| Compound | Symmetry | System | Method | Remark | Result |
|---|---|---|---|---|---|
| Ca2Ir3RhP4 | C222 | S substituting for P (site 1 of 3), 1 in 12 | r2SCAN | - | average DOS within approximately ±0.4 eV of the Fermi level 0.408 states/eV per atom |
| V2Mo2Al3 | #166 | - | HSE06 | - | average DOS within approximately ±0.4 eV of the Fermi level 0.500 states/eV per atom |
| MgZr2 | C2/m | Hf substituting for Zr, 1 in 24 | HSE06 | - | substitution energy 0.01 eV |
| RhPtCu2(11-20) | #160 | 4.0 Å thick layer | PBEsol | - | γ_surf 2.27 J/m2 |
| Rh2NiAl4 | #166 | V_Ni^{0} defect, 28 atoms per supercell, pure elements as reference | MACE-MPA-0 (machine-learned potential) | - | E_form 1.47 eV |
| MgAc2O4 | #139 | V_Mg^{0} defect, 35-atom host supercell | HSE06 | - | calculated largest E_g near the Fermi energy 2.760 eV; calculated energy gap between occupied and unoccupied states 0.000 eV; total magnetic moment per cell 2 μ_B; maximum atom-resolved spin moment 0.342 μ_B |
| Y5SnS4 | #87 | C_S defect, on 1 of 12 sublattice sites | optB88-vdW | doubtful: it includes the strain energy of another functional's geometry | substitution energy 3.04 eV |
| Sr4SnP(101) | #123 | 4.4 Å thick layer | r2SCAN | - | γ_surf 0.44 J/m2 |
| Rb2In2As2O | #12 | - | BEEF-vdW | - | conduction-band effective mass 0.15 m_0 |
| Ti2Si5C7 | #160 | N_C defect (site 6 of 7), N doping level: 14.3% | LDA | doubtful | total magnetic moment per cell 0.136 μ_B; maximum atom-resolved spin moment 0.128 μ_B |
| RbHg2InTe4(010) | #23 | 13.2 Å thick layer | HISS+SOC | - | calculated direct band gap 2.567 eV |
| Rh4Co | I4/m | (110) surface, 12.5 Å film | vdW-DF-C09 | - | net spin moment 0.46 μ_B/atom |
| Ti6NO2 | #162 | - | PBEsol | - | average DOS within approximately ±0.4 eV of the Fermi level 0.691 states/eV per atom |
| ThRuSi3 | #107 | - | r2SCAN | - | average DOS within approximately ±0.2 eV of the Fermi level 0.337 states/eV per atom |
| YNi4As2(001) | #136 | 9.3 Å thick layer | SOGGA | - | average DOS within approximately ±0.2 eV of the Fermi level 0.866 states/eV per atom |
| Cr2FeAl(110) | #216 | 6.0 Å thick layer | mBEEF | doubtful | workfunction 4.83 eV |
| Ga3BP4 | #38 | P_i^{0} defect, 32 atoms per supercell, pure elements as reference | PET-OMat-S (machine-learned potential) | - | E_form 0.85 eV |
| Nb2Co3Cu | #166 | Cu_Nb^{0} defect, 24-atom host supercell | HISS | - | average DOS within approximately ±0.4 eV of the Fermi level 0.387 states/eV per atom; spin polarisation near the Fermi level 14.29 %; total magnetic moment per cell 27.16 μ_B; maximum atom-resolved spin moment 2.090 μ_B |
| Cd2ZnSe3(10-10) | #157 | 18.8 Å thick layer | PBEsol | - | γ_surf 0.30 J/m2 |
| RuRh2NiAl4 | Amm2 | - | r2SCAN | - | lattice constant a 4.154 angstrom; length of lattice vector b 5.965 angstrom; lattice parameter c 8.306 angstrom |
| Sc4IrCo2 | #166 | - | vdW-DF-cx | - | calculated band gap E_g 0.00 eV |
| CSi7 | #12 | - | r2SCAN | - | V/N 18.5 Å^3/atom |
| Lu4PdAuCu2 | #6 | - | r2SCAN | - | polycrystalline shear wave velocity 1.648 km/s; θ_D from elastic constants 200.7 K |
| ordered Zr0.5Ti0.5I2 | - | Ti_Zr^{0} defect in a sheet, 36 atoms per supercell, pure elements as reference | PET-OMat-S+D3(BJ) (machine-learned potential) | - | E_form 0.60 eV |
| ordered Si0.5Sn0.5 | #8 | Ga_Sn defect (next to 4 Si), Ga doping level: 25% | r2SCAN | - | lattice constant a 14.16 angstrom; length of lattice vector b 4.041 angstrom; lattice parameter c 7.206 angstrom; average distance from the dopant site to its 4 nearest neighbors 2.471 angstrom; atomic volume change ΔΩ/Ω_0 -6.253 % |
| PtNi2Cu5(100) | #139 | 5.4 Å thick layer | HSE06 | - | calculated band gap E_g 0.00 eV |
| PtCuAl(110) | #216 | 6.1 Å thick layer | r²SCAN+SOC | - | γ_surf 1.33 J/m2 |
| Au2Cu3 | - | film, in (001) orientation,, roughly 15 Å in thickness, outermost Au sites occupied by Ag | PBEsol | - | average DOS within approximately ±0.2 eV of the Fermi level 0.325 states/eV per atom |
| Bi3Sb3S2Te7 | #1 | nanosheet, 2-layer stack | optB86b-vdW | doubtful | CBM depth below vacuum 4.38 eV |
| Sc4PdZnAl2 | R-3m | neutral Zn-on-Sc antisite (next to 4 Al, 3 Pd and 1 Zn), 32-atom cell, from the pure elements | PET-MAD-S 1.6 (machine-learned potential) | - | E_form 0.94 eV |
| AgInP2Se6 | #163 | nanosheet, 1-layer | r²SCAN+rVV10 | doubtful: it includes the strain energy of another functional's geometry | formation energy -0.25 eV/atom |
| Sr4As2ClBr | #10 | - | PET-OMAD-S (machine-learned potential) | - | G_Hill 18.00 GPa; E_VRH 45.11 GPa; largest normal-mode wavenumber at the simulation cell's Brillouin-zone center 173.6 cm-1; VRH Poisson's ratio 0.253; polycrystalline P-wave velocity 3.641 km/s; polycrystalline shear wave velocity 2.093 km/s |